Calculated properties

Compound  System  Method  Remark  Minimum Cl–Mo bond distance to the substrate [Å]  Length of the longest bond from chlorine to surface molybdenum [Å]  z coordinate relative to the highest non-hydrogen atom of the slab without adsorbate [Å]
Mo(110) (clean surface)  Cl atom (bonded to 3 Mo of the surface) of the adsorbed product of the step WCl5 → WCl4* + Cl*, areal coverage of 0.89 per square nanometer  r2SCAN+rVV10  the product may have lower forms  2.46  2.62  1.9